DFT results

o-hafnium dioxide (#29), defect pair of titanium at the hafnium position and hydrogen in an interstitial position, charge 0, spin 1/2, about C1 symmetry, nucleus: Ti with 7 O at 2.08 to 2.34 Å and 1 H at 2.30 Å, part of the defect and with the most spin; PBEsol on HSE06 geometries (remark: transition-metal guests' couplings missed their lab check; much of the isotropic part may be the PAW potential's error; the electron may be partly the host's own; the orbital term is left out, and may be large); isotropic part of the ⁴⁷Ti hyperfine tensor: 35.2 MHz
anatase titania (#141), defect pair of aluminum at the titanium position and nitrogen at the oxygen position, charge +1, spin 1/2, about Cs symmetry, nucleus: Ti with 6 O at 1.91 to 1.97 Å, 4.3 Å from the atom with the most spin, mean of 2 alike; PBEsol on HSE06 geometries; isotropic part of the ⁴⁷Ti hyperfine tensor: -1.29 MHz; A<sub>dip</sub>(⁴⁷Ti) (A∥ = A<sub>iso</sub> + 2A_dip): -0.17 MHz; nuclear quadrupole coupling constant C<sub>Q</sub> of ⁴⁷Ti: 11.1 MHz; integrated spin magnetization in the atom's Voronoi volume: 0.001 electrons